First-principles data

| compound | space group | method | formation energy per atom [eV per atom] | measured |
|---|---|---|---|---|
| ordered W₀.₅Mo₀.₅Te₁.₅Se₀.₅ | P6̄m2 | r2SCAN+rVV10 | -0.28 | - |
| Y₂MgPtO₆ | R3 | r2SCAN | -2.72 | - |
| Zr₆RhPt | I4/mmm | r2SCAN | -0.49 | - |
| FePdBr₄ | I4̄ | r2SCAN+U+rVV10 | -0.53 | - |
| HoIn | Pm3̄m | r2SCAN | -0.58 | - |
| YAgTe₂ | R3̄m | r2SCAN+rVV10 | -0.93 | - |
| ScCu₅Al₂ | P4/mmm | r2SCAN | -0.23 | - |
| Nb₃Ru₅ | Cmmm | r2SCAN | -0.26 | - |
| Ca₄Sn₂N | I4₁/amd | r2SCAN | -0.86 | - |
| Nb₂W₆Mo₃ | C2/m | r2SCAN | -0.04 | - |
| hexagonal pentavanadium trisilicide | - | r2SCAN | -0.58 | V5Si3 (I4/mcm): formation enthalpy = -0.5984 eV/atom (298 K) |
| Ta₂V₃Mo₄ | C2/m | r2SCAN | -0.08 | - |
| Sr2FeSbO6 | C2/m | r2SCAN+U | -2.46 | - |
| SrY₂Ag₂ | P4/mbm | r2SCAN | -0.12 | - |
| SrCa₂Pd₃Pt₆ | R3̄m | r2SCAN | -0.79 | - |
| CaSn₂Bi₂ | R3̄m | r2SCAN+rVV10 | -0.33 | - |
| CaAu₂Al | Pnma | r2SCAN | -0.74 | - |
| TiRh₆Al₅ | Cmmm | r2SCAN | -1.13 | - |
| NaLaSeS | R3m | r2SCAN+rVV10 | -2.07 | - |
| Ca₂FeVO₆ | P2₁/c | r2SCAN+U | -2.68 | - |
| ordered Ba₀.₅Ca₀.₅Al | Cmcm | r2SCAN | -0.24 | - |
| La₆GeAs₂Se₃ | C2/m | r2SCAN+rVV10 | -1.98 | - |
| La₂PdRhO₆ | C2/m | r2SCAN | -2.24 | - |
| BaV₂F₇ | P2₁/c | r2SCAN+U | -3.49 | - |